{"compound": "amorphous SiO2 with 4.1 OH per nm², carrying the product of O-H* + RuCp2 → O-Ru(C5H5)* + CpH", "system": "reaction Ru(C5H5)* + H2 → RuH* + CpH, 1.45 nm² cell", "method": "ωB97M-V//r2SCAN+rVV10", "remark": "not checked against measurements; a lower path may exist; a structure isn't fully relaxed; one patch of a glass that a learned potential made; the precursor's own reaction is doubtful; the slab has a lower form", "activation barrier relative to the adsorbed state [eV]": 1.52, "ETS − E(separated reactants) [eV]": 1.13}
{"compound": "OH-terminated 4H-SiC(0001) (one OH per surface Si atom)", "system": "reaction O-H* + MoO2Cl2 → O-MoO2Cl* + HCl, 0.98 nm² cell", "method": "optB88-vdW//r2SCAN+rVV10", "remark": "r2SCAN+rVV10 missed its lab check on barriers; a higher saddle may lie on the way; a lower path may exist; on the hexagonally stacked one of this polytype's two terraces", "activation barrier relative to the adsorbed state [eV]": 0.74, "ETS − E(separated reactants) [eV]": 0.26}
{"compound": "hydroxylated rutile SnO2(110), with 4.7 terminal OH and 4.7 bridging OH per nm²", "system": "reaction O-H* + O-InMe2* → (O)2InMe* + CH4 (later ligand exchange; following O-H* + InMe3 → O-InMe2* + CH4; the grafted In is bonded to one O and one OH of the surface), 1.29 nm² cell", "method": "RPBE//r2SCAN+rVV10", "remark": "r2SCAN+rVV10 missed its lab check on barriers; sensitive to the slab's thickness", "activation energy barrier (Ea) [eV]": 1.14, "Ea,rev (from adsorbed products) [eV]": 1.73}
{"compound": "Hf2Si2O5N2 (amorphous)", "system": "reaction Si-N + NH3 → Si-NH2 + H-N of one molecule with one Si-N bond, at one 1.69 Å bond picked as typical, with the attacked Si bonded to 2 O and 2 N, and the leaving N to 3 Si at angles of 120° and 151° to the bond", "method": "r2SCAN on r2SCAN+rVV10 geometries", "remark": "barely checked against measurements; a learned potential made the glass; other bonds change too; probably about 0.2 eV too low, to judge by coupled cluster on molecules; the search is unsure in glasses with a metal; includes the molecule's move from another atom, where it may react more easily; the attacked bond doesn't fully break", "barrier height from the molecule's lowest-energy configuration adjacent to the bond [eV]": 3.88}
{"compound": "otherwise bare Si(001)-2×1 surface with a full top layer of Ge atoms", "system": "reaction Ga (adatom) + Ge (top layer) → Ga (top layer) + Ge (adatom) (an adatom's exchange into the top layer), 2.36 nm² cell", "method": "rev-vdW-DF2//r2SCAN+rVV10", "remark": "not checked against measurements", "activation energy barrier (Ea) [eV]": 0.77, "barrier for the reverse reaction [eV]": 0.38}
{"compound": "a-Si:H with C_H = 10 at.% (simulation cell: H12Si108)", "system": "reaction Si-H + H2O → Si-OH + H2 of one molecule with one Si-H bond, at one 1.49 Å bond picked as typical, with the attacked Si bonded to H at 1.49, H at 1.49, Si at 2.34 and Si at 2.36 Å, and the leaving H to 1 Si", "method": "r2SCAN+rVV10", "remark": "barely checked against measurements; a learned potential made the glass; probably about 0.2 eV too low, to judge by coupled cluster on molecules", "barrier height from the molecule's lowest-energy configuration adjacent to the bond [eV]": 0.98}
{"compound": "O-bound Ru(CO)3(TMM·H) complex from the reaction of Ru(TMM)(CO)3 (TMM = trimethylenemethane) with surface O-H on amorphous TiO2 having 4.1 OH per nm²", "system": "reaction Ru(CO)3(tmm·H)* + H2 → RuH(CO)3(tmm·H)* + H* (with that H on an atom that held the fragment, and then RuC7H8O3 leaves to the gas), 1.46 nm² cell", "method": "ωB97M-V//r2SCAN+rVV10", "remark": "not checked against measurements; a lower path may exist; one patch of a glass that a learned potential made", "activation barrier relative to the adsorbed state [eV]": 1.17, "ETS − E(separated reactants) [eV]": 1.05}
{"compound": "hydrogen-passivated (2×1) reconstruction of the silicon (001) surface, outside the reaction site", "system": "reaction Br* + H* → HBr(g) (recombinative desorption) at neighbouring atoms of two dimers in one row (Ge-Br and Ge-H), 2.36 nm² cell", "method": "rev-vdW-DF2//r2SCAN+rVV10", "remark": "r2SCAN+rVV10 missed its lab check on barriers; no saddle was found", "activation energy barrier (Ea) [eV]": 2.42}
{"compound": "H-terminated Si(001)-(2×1) apart from the reaction site, with one subsurface Sn atom directly below the reaction site", "system": "reaction Cl* + H* → HCl(g) (recombinative desorption) at the two atoms of one dimer (Si-Cl and Si-H), 2.36 nm² cell", "method": "HSE06-D3(BJ)//r2SCAN+rVV10", "remark": "r2SCAN+rVV10 missed its lab check on barriers; no saddle was found", "activation energy barrier (Ea) [eV]": 2.93}
{"compound": "bare Ir(111)", "system": "reaction W(CO)5* → W(CO)4* + CO* (further dissociation; following W(CO)6 → W(CO)5* + CO*; the grafted W is bonded to three Ir of the surface), 1.02 nm² cell", "method": "r2SCAN+rVV10", "remark": "not checked against measurements; no saddle was found", "activation energy from the start of the reaction path [eV]": 0.00}
{"compound": "hydrogenated amorphous silicon nitride (a-SiN:H, 20 at.% H, Si44N62H26 supercell)", "system": "reaction Si-H + HF → Si-F + H2 of one molecule with one Si-H bond, at the bond with the lowest transition state found", "method": "rev-vdW-DF2 on r2SCAN+rVV10 geometries", "remark": "barely checked against measurements; the glass is a bond-switching model; probably about 0.2 eV too low, to judge by coupled cluster on molecules", "barrier height from the molecule's lowest-energy configuration adjacent to the bond [eV]": 1.37}
{"compound": "Si(100)-(2×1), with one NH2 and one H on each dimer, and every NH2 on the same side of the row", "system": "reaction N-H* + SiMe3(NMe2) → N-SiMe3* + HNMe2 (SiMe3(NMe2) = (dimethylamino)trimethylsilane), 1.18 nm² cell", "method": "r2SCAN+rVV10", "remark": "this method missed its lab check on barriers", "activation barrier relative to the adsorbed state [eV]": 1.26, "ETS − E(separated reactants) [eV]": 0.71}
{"compound": "H-terminated Ge(001)-(2×1)", "system": "reaction GaCl3(g) + H* → GaCl2* + HCl(g) (exchange with a surface group; the two bonds swap partners) at a surface Ge atom, 2.56 nm² cell", "method": "HSE06-D3(BJ)//r2SCAN+rVV10", "remark": "not checked against measurements; a lower path may exist", "Ea from the adsorbed state [eV]": 1.17, "saddle-point energy relative to the separated reactants [eV]": 0.20, "Ea,rev (from adsorbed products) [eV]": 0.81, "overall activation energy, largest rise from any state to a later one, with desorption included [eV]": 1.17}
{"compound": "pristine Cu(100) surface", "system": "reaction SiMe3(NMe2) → SiMe3* + NMe2* (dissociative adsorption), 1.01 nm² cell", "method": "RPBE//r2SCAN+rVV10", "remark": "r2SCAN+rVV10 missed its lab check on barriers; a lower path may exist", "Ea from the adsorbed state [eV]": 2.05, "saddle-point energy relative to the separated reactants [eV]": 2.72, "barrier for the reverse reaction [eV]": 1.37, "effective energy barrier (largest climb from any state to any later state on the path) [eV]": 2.72}
{"compound": "otherwise pristine GaAs(001)-(2×4)β2", "system": "reaction PH3(g) + CH3* → PH2* + CH4(g) (exchange with a surface group; the molecule's H atom bonds to the surface group's C atom, and the rest of the molecule stays on the surface) at a surface Ga atom at the trench's edge, a neighbouring As bears H, 2.55 nm² cell", "method": "ωB97M-V//r2SCAN+rVV10", "remark": "not checked against measurements", "Ea from the adsorbed state [eV]": 1.83, "saddle-point energy relative to the separated reactants [eV]": 1.05, "Ea,rev (from adsorbed products) [eV]": 1.32}
{"compound": "Zr2Al2O7 (amorphous)", "system": "reaction Al-O + NH3 → Al-NH2 + H-O of one molecule with one Al-O bond, at one 1.79 Å bond picked for a low product, with the attacked Al bonded to 4 O, and the leaving O to 2 Al and 1 Zr at angles of 112° and 135° to the bond", "method": "r2SCAN+rVV10", "remark": "barely checked against measurements; a learned potential made the glass; other bonds change too; probably about 0.2 eV too low, to judge by coupled cluster on molecules; the search is unsure in glasses with a metal; includes the molecule's move from another atom, where it may react more easily; the attacked bond doesn't fully break", "barrier height from the molecule's lowest-energy configuration adjacent to the bond [eV]": 1.00}
{"compound": "hydroxylated α-Al2O3(0001) with 15.3 bridging OH/nm²", "system": "reaction O-AlMe2* → O-Al(CH2)* + CH4 (hydrogen transfer between ligands; following O-H* + AlMe3 → O-AlMe2* + CH4; the grafted Al is bonded to one O and one OH of the surface), 1.37 nm² cell", "method": "RPBE//r2SCAN+rVV10", "remark": "not checked against measurements; a lower path may exist", "activation energy barrier (Ea) [eV]": 2.90, "Ea,rev (from adsorbed products) [eV]": 1.22}
{"compound": "fluorinated (10-10)-oriented wurtzite ZnO, fluorine areal density 11.9×10¹⁴ cm⁻²", "system": "ligand transfer F* + BBr3 → Br* + BFBr2, which hands Br to a top Zn atom (originally bonded to 4 F and 1 O), 1.34 nm² cell", "method": "ωB97M-V//r2SCAN+rVV10", "remark": "r2SCAN+rVV10 missed its lab check on barriers; a barrierless path may exist; a higher saddle may lie on the way; much of the barrier may be the way back from a partly reacted state; the barrier may be largely the molecule's release from another site; the surface is metastable, as it has a lower form", "Ea from the adsorbed state [eV]": 0.58, "transition-state energy vs. reactants at infinite separation [eV]": -0.47, "reverse activation barrier relative to the adsorbed products [eV]": 1.95, "overall energy barrier, desorption included (largest energy rise from any state to any later state) [eV]": 1.02}
{"compound": "amorphous HfO2 with 6.7 OH per 100 Å² of surface", "system": "reaction Hf(NEtMe)4 → HfC12H32N4(H)* (in which the surface's O-H bond parts, with what it took from the surface in brackets; Hf(NEtMe)4 = tetrakis(ethylmethylamido)hafnium) at a full inhibitor layer of acetic acid (bound by AcOH + OH* → C2H3O2* + H2O; 6.7 per nm²), less one molecule per cell,, 1.19 nm² cell", "method": "rev-vdW-DF2//r2SCAN+rVV10", "remark": "not checked against measurements; crowded by its periodic images; one patch of a glass that a learned potential made", "activation barrier relative to the adsorbed state [eV]": 0.93}
{"compound": "hydroxylated ZrO2 (monoclinic) (-111), 4.5 bridging OH/nm^2", "system": "reaction O-H* + (O)2Zr(NMe2)2* → (O)3Zr(NMe2)* + HNMe2 (later ligand exchange; following O-H* + Zr(NMe2)4 → O-Zr(NMe2)3* + HNMe2 and then O-H* + O-Zr(NMe2)3* → (O)2Zr(NMe2)2* + HNMe2; the grafted Zr is bonded to four O of the surface), 1.33 nm² cell", "method": "HSE06-D3(BJ)//r2SCAN+rVV10", "remark": "r2SCAN+rVV10 missed its lab check on barriers; may be largely strain", "activation energy from an intermediate [eV]": 0.69, "Ea,rev (from adsorbed products) [eV]": 0.54, "overall activation energy, largest rise from any state to a later one, with desorption included [eV]": 1.80}
{"compound": "Cu2O(100) with 5.6×10¹⁴ cm⁻² bridging OH (copper native oxide model)", "system": "reaction Si(nPr)(OMe)3 → Si(nPr)(OMe)2* + OMe* (Si(nPr)(OMe)3 = trimethoxy(propyl)silane), 1.43 nm² cell", "method": "r2SCAN+rVV10", "remark": "this method missed its lab check on barriers; a lower path may exist", "activation barrier relative to the adsorbed state [eV]": 1.05, "ETS − E(separated reactants) [eV]": -0.08}
{"compound": "Na2Si2O5 (amorphous)", "system": "reaction Si-O + H2O → Si-OH + H-O of one molecule with one Si-O bond, at one 1.63 Å bond picked as typical, with the attacked Si bonded to 4 O, and the leaving O to 2 Si and 1 Na at angles of 117° and 122° to the bond", "method": "PBE0-D3(BJ) on r2SCAN+rVV10 geometries", "remark": "barely checked against measurements; a learned potential made the glass; other bonds change too; probably about 0.2 eV too low, to judge by coupled cluster on molecules; the search is unsure in glasses with a metal; the highest of 2 saddles; includes the molecule's move from another atom, where it may react more easily; a higher saddle may lie on the way", "barrier height from the molecule's lowest-energy configuration adjacent to the bond [eV]": 2.17}
{"compound": "InP(100)-(2×2), ending in P dimers with one H each", "system": "etch step *In + *PH2 + HF(g) → *In-F + PH3(g) (HF turning PH2 into PH3; once the site has reacted with 1 HF), 1.39 nm² cell", "method": "rev-vdW-DF2//r2SCAN+rVV10", "remark": "not checked against measurements; a spin crossing wasn't calculated", "Ea from the adsorbed state [eV]": 0.52, "transition-state energy vs. reactants at infinite separation [eV]": 0.00}
{"compound": "β-phase Si3N4(0001) with surface group densities of 6.0 nm⁻² (NH2) and 6.0 nm⁻² (NH)", "system": "reaction Mo(CO)6 → Mo(CO)5* + CO (neutral ligand's displacement), 1.50 nm² cell", "method": "r2SCAN+rVV10", "remark": "not checked against measurements", "Ea from the adsorbed state [eV]": 1.37, "saddle-point energy relative to the separated reactants [eV]": 0.94, "Ea,rev (from adsorbed products) [eV]": 0.75, "overall activation energy, largest rise from any state to a later one, with desorption included [eV]": 1.37}
{"compound": "bare (100) face of TiN", "system": "reaction benzaldehyde → C7H6O* (in which its C bonds to the surface's N), 1.16 nm² cell", "method": "r2SCAN+rVV10", "remark": "this method missed its lab check on barriers", "activation barrier relative to the adsorbed state [eV]": 1.13, "ETS − E(separated reactants) [eV]": -1.21}
{"compound": "amorphous MoO3 with an OH density of 4.1 nm⁻², as a model of native Mo oxide", "system": "reaction [C4H9O3P]H* + HfCl4 → [C4H9O3P]HfCl3* + HCl at a full inhibitor layer of butylphosphonic acid (bound by BuPO3H2 + OH* → PC4H10O3* + H2O; 3.4 per nm²), 1.46 nm² cell", "method": "optB88-vdW//r2SCAN+rVV10", "remark": "not checked against measurements; a structure isn't fully relaxed; from a constrained structure, not a true saddle; one patch of a glass that a learned potential made", "activation barrier relative to the adsorbed state [eV]": 0.26}
{"compound": "AlN(10-10) surface with every top-layer Al capped by one NH2 and every top-layer N capped by one H", "system": "reaction N-AlCl2* + NH3 → N-AlCl(NH2)* + HCl (co-reactant's ligand exchange; following N-H* + AlCl3 → N-AlCl2* + HCl; the grafted Al is bonded to one N and two NH2 of the surface), 0.93 nm² cell", "method": "r2SCAN+rVV10", "remark": "this method missed its lab check on barriers; a higher saddle may lie on the way", "Ea from the adsorbed state [eV]": 0.87, "saddle-point energy relative to the separated reactants [eV]": 0.35, "reverse reaction barrier measured from an intermediate [eV]": 0.78, "overall activation energy, largest rise from any state to a later one, with desorption included [eV]": 1.57}
{"compound": "CaMgSi2O6 (amorphous)", "system": "reaction Mg-O + H2O → Mg-OH + H-O of one molecule with one Mg-O bond, at one 2.01 Å bond picked as typical, with the attacked Mg bonded to 6 O, and the leaving O to 1 Si, 2 Mg and 1 Ca at angles of 100°, 110° and 126° to the bond", "method": "r2SCAN+rVV10", "remark": "barely checked against measurements; a learned potential made the glass; other bonds change too; probably about 0.2 eV too low, to judge by coupled cluster on molecules; the search is unsure in glasses with a metal; includes the molecule's move from another atom, where it may react more easily; the attacked bond doesn't fully break", "barrier height from the molecule's lowest-energy configuration adjacent to the bond [eV]": 1.02}
{"compound": "clean C54-TiSi2(001)", "system": "reaction SiMe3(NMe2) → C5H14NSi* + H* (by C-H scission; SiMe3(NMe2) = (dimethylamino)trimethylsilane), 1.57 nm² cell", "method": "rev-vdW-DF2//r2SCAN+rVV10", "remark": "r2SCAN+rVV10 missed its lab check on barriers; includes a rearrangement of the surface; the slab has a lower form", "activation barrier relative to the adsorbed state [eV]": 0.77}
{"compound": "clean (001) surface of InAs in the β2(2×4) structure", "system": "reaction AsH3(g) → AsH2* + H* (dissociative adsorption) at the two atoms of one dimer (bare As and bare As), the dimer is a top one, 2.96 nm² cell", "method": "HSE06-D3(BJ)//r2SCAN+rVV10", "remark": "r2SCAN+rVV10 missed its lab check on barriers; the saddle may be that of another motion", "activation energy from an intermediate [eV]": 1.51, "saddle-point energy relative to the separated reactants [eV]": 0.55, "reverse reaction barrier measured from an intermediate [eV]": 1.55}
{"compound": "amorphous AlF3", "system": "ligand transfer F* + SiHCl(CH3)2 → Cl* + SiHF(CH3)2, which hands Cl to a top Al atom (originally bonded to 5 F), 1.39 nm² cell", "method": "r2SCAN+rVV10", "remark": "this method missed its lab check on barriers; a higher saddle may lie on the way; one site of one small amorphous model; the barrier may be largely the molecule's release from another site", "Ea from the adsorbed state [eV]": 1.35, "transition-state energy vs. reactants at infinite separation [eV]": 0.19, "reverse activation barrier relative to the adsorbed products [eV]": 0.71}
{"compound": "amorphous Ta2O5 with 4.7 OH per 100 Å² of surface", "system": "reaction O-H* + MoO2(acac)2 → O-MoO(OH)(acac)2* (MoO2(acac)2 = bis(acetylacetonato)dioxomolybdenum), 1.27 nm² cell", "method": "HSE06-D3(BJ)//r2SCAN+rVV10", "remark": "r2SCAN+rVV10 missed its lab check on barriers; one patch of a glass that a learned potential made; the slab has a lower form", "activation barrier relative to the adsorbed state [eV]": 1.27, "ETS − E(separated reactants) [eV]": -0.83}